InGaZnO4 in a low-density amorphous state at 4.75 g/cm³, O atom (bonded to 1 In and 2 Zn; 3.10 Å from the defect) at interstitial H (charge +1; as a hydroxyl; nearest metals In at 2.6 Å, In at 2.7 Å, Zn at 3.0 Å, Zn at 3.6 Å and Zn at 3.8 Å); LAK on r2SCAN geometries (remark: such values missed their lab check; a learned potential made the glass); ¹⁷O quadrupolar coupling constant C_Q 4.55 MHz